GGA-PBEsol gives CaGa2Se2Te2 (space group Cccm) a bulk modulus B0 of 34 GPa.
LDA (VWN) predicts that GaBNAs (space group No. 187) (at 0.5 GPa) has a computed direct gap Eg,dir of 0.333 eV.
MS0 gives Al2CO (space group No. 166) (at 6 GPa) a computed band gap Eg of 1.5 eV.
rSCAN predicts that 2H-TaS2 (-3% isotropic strain within the (0001) plane) has a computed band gap Eg of 0.0 eV.
DD-r²SCANH gives Pb4CdSTe4 (space group No. 166) (+0.8% isotropic strain within the (0001) plane) a computed band gap Eg of 1.0 eV.
MACE-MPA-0 (machine-learned potential) gives LiLa2NbO6 (space group No. 146) a volume per atom of 13 A^3/atom.
LAK predicts that RbNaTl2BrCl3 (space group No. 6) (remark: doubtful) has a direction-averaged hole mass mh (harmonic mean) of 1.323 m_0.
GGA-PBEsol gives La2ScInO6 (space group No. 148) a direction-averaged hole mass mh (harmonic mean) of 1.282 m_0.
GGA-PBEsol predicts that Sr4As2BrI (space group No. 166) has a formation energy of -1.6 eV per atom.
r²SCAN gives Sr2AuP (space group Fm-3m) a direction-averaged hole mass mh (harmonic mean) of 0.188 m_0.
HSE gives Ti3Ir (space group No. 71) (remark: without LO-TO splitting) a highest phonon wavenumber at q = 0 (without LO–TO splitting) of 301 cm⁻¹.
HSE gives Pb2Ge3SeTe4 (space group No. 44) an average electron effective mass of 0.18 m_0.
r²SCAN predicts that BaMgPt2Al (space group No. 119) has an a-axis lattice constant of 4.317 angstrom, a c-axis length of 11.67 angstrom, a crystal density of 8.838 g cm⁻³ and an average nearest-neighbor distance of 2.765 angstrom.
WC predicts that TiNi2 (space group Cmcm) (+2% uniaxial strain along [010], other dimensions held) (remark: doubtful: the average over energy may be far from the value at the Fermi level itself, and can even change the other way) has a N(E) within ~0.2 eV of EF of 0.913 states/eV per atom.
GGA-PBEsol predicts that Ca2YS3 (space group No. 164) has a bulk modulus B0 of 74 GPa.
HSE predicts that ZrNbN2 (space group No. 123) has a volume per atom of 11 A^3/atom.